Calculated properties

ordered Mg$_{0.4}$Cd$_{0.4}$Hg$_{0.2}$Te (#160), at p = 4.5 GPa by DFT-LDA -> volume per atom 30.2 A^3/atom
Sn$_{2}$AuRh (#164) by DFT (PBEsol) -> volume per atom 20.3 A^3/atom
Ni$_{2}$HfSi$_{2}$ (#139) by revTPSS -> volume per atom 13.2 A^3/atom
Ag$_{2}$Si (#166) by HSE06 hybrid DFT -> volume per atom 17.6 A^3/atom